Computed values

Within r2SCAN+SOC, neutral ruthenium on the tantalum site (RuTa) in RuTaSi in #62 (vs. pure elements, 24 atoms/cell) is found to have a defect formation energy of 0.9 eV.

Within PBEsol, a neutral hydrogen interstitial defect (H_i) in ordered In0.2Ga0.8N in #44 (vs. pure elements, 30 atoms/cell) is found to have a defect formation energy of 2.1 eV.

A neutral manganese interstitial (Mn_i) in WMnO4 in #63 (cell size N_atoms = 36) was studied in HSE06 (remark: not the ground state), where its calculated widest gap near the Fermi level equals 1.541 eV, its calculated gap between filled and empty levels equals 0.875 eV, its net spin moment of the cell equals 33 μB and its largest spin moment on one atom equals 4.396 μB.

Within PBEsol+DMFT, a neutral Pd vacancy (next to 12 Pd) in MnPd7 in Fm-3m (32-atom cell) (remark: not the ground state) is found to have a largest lasting moment of a d shell in the paramagnet of 4.166 μB and a largest instantaneous moment of a d shell of 4.235 μB.

A thin film exposing the (100) face of IrZrSi (t ≈ 13 Å, outermost Si atoms replaced with Ge) was studied in PBEsol, where its density of states within about 0.2 eV of the Fermi level equals 0.672 states/eV per atom.

Within optPBE-vdW, the (010) facet of PdPtTe2Se2 in #7 (13.0 Å thick layer) is found to have a work function of 4.6 eV.

Within r²SCAN, silver at the aluminum position (AgAl) (site 3 of 3) in Al6Ru in #63 (substituted fraction x = 1/24) is found to have a density of states within about 0.4 eV of the Fermi level of 0.252 states/eV per atom.

Strontium at the radium position (SrRa) in PdRaO2 in #63 (with 12.5% strontium) was studied in HSE06, where its calculated widest gap near the Fermi level equals 2.566 eV and its calculated gap between filled and empty levels equals 2.566 eV.